Cd5Se2Te3 [I-4m2] (at 4 GPa) was studied in DFT (PBEsol), where its calculated smallest direct gap equals 0.519 eV.

MgNiTi2O6 [R3] (-1% biaxial strain in the (0001) plane) was studied in DFT (PBEsol), where its volume equals 9.9 Å³ per atom.

SrCaHfZrO₆ [F4̄3m] (at 3 GPa) was studied in DFT (PBEsol) (remark: doubtful), where its hole mass (harmonic mean over directions) equals 1.219 m_e.

Within DFT (PBEsol), ZrTi₃Mo₄Si₈ [C2] is found to have an energy of formation of -0.42 eV per atom.

Within SevenNet-0 (machine-learned potential), Mg₇ZnO₈ [P2/m] is found to have a volume of 9.7 Å³ per atom.

An atomically thin sheet of NbSeTe was studied in r2SCAN meta-GGA (remark: without LO-TO splitting), where its top optical phonon equals 279 cm⁻¹.

Within DFT (PBEsol), Ta₂W₂CN₃ [Cm] is found to have a mean distance from the W site to its 4 nearest neighbours of 2.033 Å.

Within SevenNet-l3i5 (machine-learned potential), Pb₂TiCrO₆ [P4/mmm] is found to have a volume of 12.2 Å³ per atom.